Calculated properties

The (Al_Ti + H_i) complex in tetragonal SrTiO3 (I4/mcm, #140) (charge +1, spin 1/2, about C1 symmetry, nucleus: Sr with 1 H at 2.44 Å and 11 O at 2.54 to 2.87 Å, 2.85 Å from the atom with the most spin) was studied in PBEsol on HSE06 geometries (remark: some of the distortion may be the host's own), where its atomic spin population (Voronoi partitioning) equals -0.002 electrons. Within DD-PBE0 on HSE06 geometries, the (W_Hf + V_O) complex in ordered Hf0.5Zr0.5O2 (Pc, #7) (polar orthorhombic phase, Hf and Zr in alternate (001) planes, charge +1, spin 1/2, on the O site with 2 Hf and 2 Zr at a mean 2.19 Å, about C1 symmetry, nucleus: Zr with 6 O at 2.03 to 2.34 Å, 3.35 Å from the atom with the most spin) is found to have an atomic spin population (Voronoi partitioning) of -0.006 electrons. Within DD-PBE0 on HSE06 geometries, Co on Si's site in zinc-blende SiGe (F-43m) (an ordered alloy, charge -1, spin 1, about Cs symmetry, nucleus: Si with 4 Ge at 2.39 to 2.41 Å, 3.96 Å from the atom with the most spin) is found to have an atomic spin population (Voronoi partitioning) of 0.014 electrons. Vanadium incorporated on the tin sublattice in cassiterite (SnO2) (charge 0, spin 1/2, about D2h symmetry, nucleus: Sn with 6 O at 2.05 to 2.10 Å, 3.69 Å from the atom with the most spin, mean of 4 alike) was studied in PBEsol on HSE06 geometries, where its atomic spin population (Voronoi partitioning) equals 0.002 electrons. The (F_N + Fe_Ga) complex in wurtzite GaN (charge +2, spin 5/2, about Cs symmetry, nucleus: Fe with 3 N at 1.91 to 1.92 Å and 1 F at 2.10 Å, part of the defect and with the most spin) was studied in PBEsol on HSE06 geometries, where its atomic spin population (Voronoi partitioning) equals 3.833 electrons. Within r²SCAN on HSE06 geometries, the (Si_Ga + V_Ga) complex in zinc-blende GaP (charge +1, spin 3/2, about Cs symmetry, nucleus: P with 1 Si at 2.26 Å and 2 Ga at 2.40 Å, 3.87 Å from the atom with the most spin) (remark: the ground state is unsure) is found to have an atomic spin population (Voronoi partitioning) of 0.264 electrons. Within r²SCAN on HSE06 geometries, the (Ga_Ge + V_Ge) complex in diamond-cubic Ge (at the measured lattice, charge -2, spin 1/2, about Cs symmetry, nucleus: Ge with 4 Ge at 2.45 to 2.48 Å, 4.29 Å from the atom with the most spin, mean of 2 alike) (remark: probably depends on the cell's size; sensitive to the k-mesh) is found to have an atomic spin population (Voronoi partitioning) of 0.019 electrons. Within PBEsol on HSE06 geometries, the (Au_Si + Bi_Si) complex in Si-I (charge +1, spin 3/2, about C3v symmetry, nucleus: Bi with 3 Si at 2.62 Å and 1 Au at 2.75 Å, part of the defect, 2.75 Å from the atom with the most spin) (remark: the ground state is unsure; not a gapped ground state in this method) is found to have an atomic spin population (Voronoi partitioning) of 0.155 electrons. Au_C in C (Fd-3m, #227) (charge +1, spin 1, about C3v symmetry, nucleus: C with 4 C at 1.52 to 1.55 Å, 3.89 Å from the atom with the most spin, mean of 3 alike) was studied in r²SCAN on HSE06 geometries, where its atomic spin population (Voronoi partitioning) equals 0.022 electrons. C on Si's site next to N on C's site in 3C-SiC (F-43m) (3C polytype, charge 0, spin 1/2, about C3v symmetry, nucleus: C with 4 Si at 1.88 to 1.89 Å, 4.39 Å from the atom with the most spin, mean of 3 alike) was studied in r²SCAN on HSE06 geometries, where its atomic spin population (Voronoi partitioning) equals 0.012 electrons. Within DD-PBE0 on HSE06 geometries, Co_Ti in anatase (TiO2) (charge +2, spin 3/2, about C1 symmetry, nucleus: Co with 6 O at 1.76 to 1.93 Å, part of the defect and with the most spin) (remark: a lower, rearranged state exists) is found to have an atomic spin population (Voronoi partitioning) of 1.020 electrons. The (Y_Al + V_Al) complex in w-AlN (charge 0, spin 3/2, about Cs symmetry, nucleus: Al with 4 N at 1.87 to 1.88 Å, 1.88 Å from the atom with the most spin, mean of 2 alike) was studied in r²SCAN on HSE06 geometries, where its atomic spin population (Voronoi partitioning) equals -0.002 electrons.